Computed values

When Sc2Rh4ZnSn(10-10) [R-3m] (thickness t = 5.1 Å) is calculated with r2SCAN+rVV10, the surface energy is 2.2 J/m^2.
When the (010) surface of SrCa2Te3 [Immm] (12.8 Å film) is calculated with r2SCAN+D3(BJ)-ATM, the surface energy is 0.4 J/m^2.
We ran DFT-LDA on SrAuAg(11-20) [P-6m2] (thickness t = 11.8 Å) and found that its surface energy is 1.1 J/m^2.
We ran optPBE-vdW on Y2Cu2Ga(110) [Cmmm] (thickness t = 11.6 Å) (remark: doubtful: it includes the strain energy of another functional's geometry) and found that its surface energy is 1.4 J/m^2.
We ran DFT-LDA on CaPdGa2Ge(100) [I4mm] (thickness t = 4.1 Å) (remark: doubtful: it includes the strain energy of another functional's geometry) and found that its surface energy is 1.2 J/m^2.
We ran PET-OMAD-S (machine-learned potential) on InGaAl2P2Sb2(010) [Cm] (thickness t = 10.4 Å) and found that its surface energy is 0.5 J/m^2.
When Sr6Sb3O2(101) [I4/mmm] (thickness t = 14.6 Å) is calculated with r2SCAN meta-GGA, the surface energy is 0.6 J/m^2.
We ran DFT (PBEsol) on La2Ag2SiSn(11-20) [P3m1] (thickness t = 7.0 Å) and found that its surface energy is 1.2 J/m^2.
We ran HSE06 hybrid DFT on the (010) surface of Cd4HgS4Se [Cm] (4.2 Å film) and found that its surface energy is 0.3 J/m^2.
We ran MACE-MPA-0 (machine-learned potential) on the (001) surface of Ni4Al [Imma] (17.8 Å film) and found that its surface energy is 2.5 J/m^2.
When Pd2Au2AgCu2(001) [C2/m] (thickness t = 11.8 Å) is calculated with PET-OMat-S (machine-learned potential), the surface energy is 1.2 J/m^2.
When GeSiO4(010) [Cmmm] (thickness t = 15.3 Å) is calculated with DFT-LDA, the surface energy is 1.4 J/m^2.
We ran r2SCAN meta-GGA on WMo3C4(100) [Pmn21] (thickness t = 5.8 Å) and found that its surface energy is 3.7 J/m^2.
We ran mBEEF on the (11-20) surface of SrMgGa4 [P6/mmm] (9.1 Å film) (remark: doubtful: it includes the strain energy of another functional's geometry) and found that its surface energy is 0.8 J/m^2.
We ran r2SCAN+SOC on Sc3GeTe2(010) [Fddd] (thickness t = 8.5 Å) (remark: doubtful: it includes the strain energy of another functional's geometry) and found that its surface energy is 0.6 J/m^2.
We ran MEAM (force field) on CrCo3(111) [Pm-3m] (thickness t = 8.0 Å) and found that its surface energy is 1.8 J/m^2.
When SrIn5(11-20) [P6/mmm] (thickness t = 10.3 Å) is calculated with PET-MAD-S 1.6 (machine-learned potential), the surface energy is 0.5 J/m^2.
We ran optB88-vdW on HfZr2Cu(110) [P4/mmm] (thickness t = 8.9 Å) (remark: doubtful: it includes the strain energy of another functional's geometry) and found that its surface energy is 1.8 J/m^2.
When the (010) surface of LaCoC [P21/c] (6.2 Å film) is calculated with r2SCAN meta-GGA, the surface energy is 1.3 J/m^2.
We ran DFT (PBEsol) on Sn2Si5C(010) [Cm] (thickness t = 3.9 Å) and found that its surface energy is 0.9 J/m^2.
We ran rigid-ion Morse (force field) on the (10-10) surface plane of MgO (magnesium monoxide) [P63mc] (thickness t = 11.3 Å) and found that its surface energy is 1.3 J/m^2. In the lab, MgO (Fm-3m) shows a mean surface energy of 1 J/m² (298 K).
When RuCuZn2(110) [Fm-3m] (thickness t = 8.3 Å) is calculated with rVV10 (remark: doubtful: it includes the strain energy of another functional's geometry), the surface energy is 1.5 J/m^2.
When LaPdSn(001) [Pnma] (thickness t = 11.9 Å) is calculated with PET-OMAD-S (machine-learned potential), the surface energy is 1.1 J/m^2.
We ran DFT (PBEsol) on the (100) surface of BaIr2In5 [Immm] (6.5 Å film) and found that its surface energy is 1.0 J/m^2.